First-principles data

Crystal  System  Functional  Remark  Result
gaseous GeMe2(CF3)  name: dimethyl(trifluoromethyl)germanium  G0W0@ωB97X-D3(BJ)//ωB97X-D3(BJ)  not checked against measurements  BE of occupied level 25 (levels counted from the highest, degeneracies grouped) 37.6 eV; BE of occupied level 26 (levels counted from the highest, degeneracies grouped) 40.0 eV
gaseous PdCl2(cod)  name: dichloro(1,5-cyclooctadiene)palladium  G0W0@ωB97X-D3(BJ)//ωB97X-D3(BJ)  not checked against measurements  BE of occupied level 25 (levels counted from the highest, degeneracies grouped) 23.0 eV; BE of occupied level 26 (levels counted from the highest, degeneracies grouped) 23.3 eV; BE of occupied level 27 (levels counted from the highest, degeneracies grouped) 25.7 eV; BE of occupied level 28 (levels counted from the highest, degeneracies grouped) 27.2 eV
gaseous Fe(C4H6)(CO)  name: (butadiene)(carbonyl)iron  G0W0@ωB97X-D3(BJ)//ωB97X-D3(BJ)  not checked against measurements; spin-contaminated  BE of occupied level 25 (levels counted from the highest, degeneracies grouped) 25.6 eV; BE of occupied level 26 (levels counted from the highest, degeneracies grouped) 34.2 eV
gaseous Co(MeCp)(chd)  name: (1,3-cyclohexadiene)(methylcyclopentadienyl)cobalt  G0W0@ωB97X-D3(BJ)//ωB97X-D3(BJ)  not checked against measurements  BE of occupied level 25 (levels counted from the highest, degeneracies grouped) 22.3 eV; BE of occupied level 26 (levels counted from the highest, degeneracies grouped) 22.8 eV; BE of occupied level 27 (levels counted from the highest, degeneracies grouped) 23.7 eV; BE of occupied level 28 (levels counted from the highest, degeneracies grouped) 25.9 eV; BE of occupied level 29 (levels counted from the highest, degeneracies grouped) 27.0 eV
gaseous Cu(OMe)2  name: dimethoxocopper  G0W0@ωB97X-D3(BJ)//ωB97X-D3(BJ)  not checked against measurements  BE of occupied level 25 (levels counted from the highest, degeneracies grouped) 30.5 eV